DFT results

r2SCAN gives the (201) surface of CuB3P2S2 (P-4m2) (remark: may be polar) a surface energy per unit area of 1.16 J/m².
r2SCAN gives tetragonal LiFeAs (P4/nmm) a magnetization M of 0.00 Bohr magnetons per atom.
PBEsol predicts that trigonal LiAl2C2 (P-3m1) has a shear modulus of 56 GPa and a modulus of elasticity in tension of 141 GPa.
strained cells' stresses (r2SCAN+rVV10) gives Sr4PtAs2 (I-42d) (temperature: 900, bands: hse06, carriers: electrons, doping: 19) a longitudinal elastic modulus (AMSET input) of 76 GPa.
r2SCAN gives triclinic LiLu2AgMg8S12 (P1) an incompressibility of 76 GPa.
HSE06+D3 predicts that triclinic TaW5ReS22 (P1) has an atomic volume of 20.6 A^3/atom.
r2SCAN+rVV10 predicts that SrCa3Sb4S8F4 (P1) has an incompressibility of 36 GPa.
the Boltzmann equation for a metal (r2SCAN, scaled by Ziman's formula, with PBEsol's spin-orbit correction) predicts that Hf2CN (R-3m) (spin-orbit: if heavy) has a r2SCAN Ziman electron-phonon resistivity at 77 K, SOC-corrected where applicable of 1.11 micro-ohm cm.